1. melt-quenched amorphous InGaZnO₄ (quench rate 3 K/ps), O atom (bonded to 1 In, 1 Ga and 1 Zn at 1.83 to 2.05 Å), undefected host, quenched structure no. 3: r2SCAN with semicore states (remark: such values missed their lab check; a learned potential made the glass) ¹⁷O QCC (C_Q) 5.90 MHz
2. amorphous indium gallium zinc oxide with an atomic ratio of In:Ga:Zn = 4:1:1, O atom (bonded to 2 In and 1 Ga; to 3 In and 1 Ga without the defect; 1.68 Å from the defect) at interstitial H (charge -1; as a hydroxyl; nearest metals Ga at 2.5 Å, In at 2.6 Å, In at 2.7 Å, Ga at 2.8 Å and In at 3.1 Å): LAK on r2SCAN geometries (remark: such values missed their lab check; a learned potential made the glass; metals trap two of the electrons, and in HSE06 such forms are almost never as stable as charge +1; includes a lasting rearrangement of the glass) ¹⁷O QCC (C_Q) 1.96 MHz
3. amorphous indium gallium zinc oxide with an atomic ratio of In:Ga:Zn = 3:1:1, O atom (bonded to 3 In; 3.01 Å from the defect) at an O vacancy holding two H (charge +2; as one H on metal and a hydroxyl; the missing O was bonded to 3 In and 1 Ga; nearest metals Ga at 1.7 Å, In at 2.3 Å, In at 2.6 Å, In at 2.9 Å and In at 3.3 Å): r²SCAN (remark: such values missed their lab check; a learned potential made the glass) ¹⁷O QCC (C_Q) 4.50 MHz, electric field gradient asymmetry parameter 0.33